1. CrAu2 [P63/mmc]: DFT (PBEsol) (remark: not the ground state) softest optical mode frequency at q = 0 (negative if unstable) 38.49 cm^-1
2. H2Sb2ZrO6 [P-3m1]: HSE06+D3 softest optical mode frequency at q = 0 (negative if unstable) -91.58 cm^-1
3. niobium disulfide [R$\bar{3}$m, no. 166], -1% equibiaxial strain in (0001): GFN1-xTB (tight binding) softest optical mode frequency at q = 0 (negative if unstable) 167.9 cm^-1
4. SnPb$_3$S$_4$ [R$\bar{3}$m, no. 166], 6 GPa: PET-MAD-S 1.6 (machine-learned potential) softest optical mode frequency at q = 0 (negative if unstable) 46.21 cm^-1
5. Pt2Co3 [R-3m], on the lattice of Pt2Cu3: MACE-MPA-0 (machine-learned potential) softest optical mode frequency at q = 0 (negative if unstable) 51.62 cm^-1
6. B$_5$N$_4$Sb [Imm2, no. 44]: PET-OMat-S (machine-learned potential) softest optical mode frequency at q = 0 (negative if unstable) -548.9 cm^-1
7. V$_2$WN [C2/m, no. 12]: DFT (PBEsol) softest optical mode frequency at q = 0 (negative if unstable) 163.8 cm^-1, electron-phonon coupling strength λ 0.672, electronic MFP λ$_e$ (T = 300 K) 3.345 nm
8. AlB2-type CrB2 [P6/mmm], +2.25% shear strain between [1-100] and [11-20]: r2SCAN meta-GGA softest optical mode frequency at q = 0 (negative if unstable) 421.9 cm^-1
9. ZnCdMgS$_3$ [R3m, no. 160], -2% strain applied along the [11$\bar{2}$0] axis: DFT (PBEsol) softest optical mode frequency at q = 0 (negative if unstable) 42.31 cm^-1, mean electronic dielectric constant ε$_∞$ 5.429, static refractive index n(0) averaged over directions 2.330
10. Au$_2$Pd$_3$Zr [Cmmm, no. 65], -2% equibiaxial strain in (001): DFT (PBEsol) softest optical mode frequency at q = 0 (negative if unstable) 86.08 cm^-1
11. NiAs-type IrSb, +1.2% strain applied along the [1$\bar{1}$00] axis: HSE06 hybrid DFT softest optical mode frequency at q = 0 (negative if unstable) 44.69 cm^-1
12. Ni$_2$Y$_2$Te [P$\bar{6}$m2, no. 187]: r2SCAN meta-GGA softest optical mode frequency at q = 0 (negative if unstable) 82.92 cm^-1
13. HgCuAgGeSe$_4$ [I$\bar{4}$, no. 82]: DFT (PBEsol) softest optical mode frequency at q = 0 (negative if unstable) 25.06 cm^-1, isotropic average of the lattice thermal conductivity tensor at 300 K 0.994 W m⁻¹ K⁻¹, κ$_L$ along the c axis at 300 K 0.916 W m⁻¹ K⁻¹, orientation-averaged phonon thermal conductivity at 300 K for isotopically pure material 0.999 W m⁻¹ K⁻¹
14. ε-Cu3Sn [Pmmn], +1.6% biaxial strain in the (001) plane: DFT (PBEsol) softest optical mode frequency at q = 0 (negative if unstable) 93.58 cm^-1
15. HgIn4Sb4Se [R3m]: PET-OMat-S (machine-learned potential) softest optical mode frequency at q = 0 (negative if unstable) 16.39 cm^-1
16. Ni$_4$RhW [F$\bar{4}$3m, no. 216]: SevenNet-0 (machine-learned potential) softest optical mode frequency at q = 0 (negative if unstable) -63.40 cm^-1
17. AlAg$_2$Ti [Fm$\bar{3}$m, no. 225]: PET-OMAD-S (machine-learned potential) softest optical mode frequency at q = 0 (negative if unstable) 111.3 cm^-1
18. GaRhCuTi [F$\bar{4}$3m, no. 216]: DFT (PBEsol) softest optical mode frequency at q = 0 (negative if unstable) 115.7 cm^-1
19. tantalum carbide [P$\bar{6}$2m, no. 189]: HSE06 hybrid DFT softest optical mode frequency at q = 0 (negative if unstable) 100.3 cm^-1
20. Hg$_3$CdTe$_4$ [I$\bar{4}$2m, no. 121], sheared by +2.25% between the [001] and [110] axes: PET-OMat-S (machine-learned potential) softest optical mode frequency at q = 0 (negative if unstable) 24.47 cm^-1
21. RhRb$_4$O$_4$ [C2/m, no. 12]: MACE-MPA-0 (machine-learned potential) softest optical mode frequency at q = 0 (negative if unstable) 66.50 cm^-1
22. Pt$_3$TeS$_3$Se$_2$ [P3m1, no. 156]: r2SCAN+D3(BJ) softest optical mode frequency at q = 0 (negative if unstable) 29.07 cm^-1
23. copper germanium sulfide [Imm2, no. 44], -2.25% strain applied along the [010] axis: HSE06 hybrid DFT softest optical mode frequency at q = 0 (negative if unstable) 68.49 cm^-1
24. HgMgTe$_2$ [Pmn2$_1$, no. 31], 3 GPa: r2SCAN meta-GGA softest optical mode frequency at q = 0 (negative if unstable) 13.44 cm^-1